Computed values

| Formula | Symmetry | Case | Theory | Remark | ρλ product along [001] [10⁻¹⁶ Ω m²] |
|---|---|---|---|---|---|
| AuIn2 | P4/mmm | fixed PdIn2 cell | DFT (PBEsol) | - | 16.51 |
| Hf2Al | P63/mmc | fixed Nb2Al cell | DFT (r2SCAN) | - | 7.733 |
| LaNiSn2Ge | I4mm | - | DFT (r2SCAN) | - | 66.01 |
| BaMoRuAs2 | I-4m2 | - | DFT (r2SCAN) | - | 104.0 |
| Sc3GeTe2 | P-3m1 | - | DFT (r2SCAN) | - | 22.52 |
| LaPt2ZnSi2 | P-3m1 | - | DFT (r2SCAN) | - | 18.52 |
| BaHfRuAs2 | I-4m2 | fixed BaTaRuAs2 cell | DFT (PBEsol) | - | 63.55 |
| RuNi2Al3 | P4/mmm | - | DFT (r2SCAN) | - | 26.29 |
| Nb2IrCu | P4/mmm | - | DFT (r2SCAN) | - | 10.13 |
| ZrPdAl | P63/mmc | fixed ZrNiAl cell | DFT (r2SCAN) | - | 9.146 |
| YAlGa | P-6m2 | fixed YAlSi cell | r2SCAN+D3(BJ)-ATM | doubtful | 20.06 |
| Ca2RuN2 | I4/mmm | - | DFT (PBEsol) | - | 15.52 |